Simulation summary

compound  space group  functional  average volume per atom [Å^3/atom]
ScTiC  R-3m  r²SCAN  15.3
LaMoNO₅Sr₂  No. 36  r²SCAN  17.1
AlCu₃Hf₅Ir₂Sn₄  No. 44  r²SCAN  19.9
AlCs₂₃Se₃₆Th₁₂  No. 8  HSEsol  36.8
CSc₂Se  No. 194  r²SCAN  16.4
LISe (LiInSe₂)  No. 33  r2SCAN+rVV10  26.0
AsS₃  No. 150  r2SCAN+rVV10  28.8
Ga₂La₄O  No. 139  r²SCAN  27.8
HfMoO4  P21/c  r²SCAN  11.1
YZn₂  No. 74  r²SCAN  19.7
Al₂MgN₄Sn  No. 31  r²SCAN  12.0
Ga₂Ge₅Ni₄  No. 166  GGA-PBEsol  14.5